Zr₂Ir₃Al in P6₃/mmc, #194
functional: r²SCAN
imaginary part of the dielectric constant due to interband transitions at 0.5 eV: 76
imaginary part of the dielectric constant due to interband transitions at 0.75 eV: 44
imaginary part of the dielectric constant due to interband transitions at 1 eV: 32
imaginary part of the dielectric constant due to interband transitions at 1.25 eV: 42
imaginary part of the dielectric constant due to interband transitions at 1.5 eV: 36
imaginary part of the dielectric constant due to interband transitions at 2 eV: 21

AgTa₄Se₆S₂ in C2/m, #12
functional: r²SCAN+rVV10
imaginary part of the dielectric constant due to interband transitions at 3 eV: 6.5
imaginary part of the dielectric constant due to interband transitions at 5 eV: 12

BaCo₂N₂ in I4/mcm, #140
functional: r²SCAN
imaginary part of the dielectric constant due to interband transitions at 0.5 eV: 3.4
imaginary part of the dielectric constant due to interband transitions at 0.75 eV: 17
imaginary part of the dielectric constant due to interband transitions at 1 eV: 22
imaginary part of the dielectric constant due to interband transitions at 1.25 eV: 23
imaginary part of the dielectric constant due to interband transitions at 1.5 eV: 20
imaginary part of the dielectric constant due to interband transitions at 2 eV: 15

CsH₂Te in Cmcm, #63
functional: r²SCAN+rVV10
imaginary part of the dielectric constant due to interband transitions at 0.5 eV: 0.00
imaginary part of the dielectric constant due to interband transitions at 0.75 eV: 0.00
imaginary part of the dielectric constant due to interband transitions at 1 eV: 0.00
imaginary part of the dielectric constant due to interband transitions at 1.25 eV: 0.00
imaginary part of the dielectric constant due to interband transitions at 1.5 eV: 0.00
imaginary part of the dielectric constant due to interband transitions at 2 eV: 0.25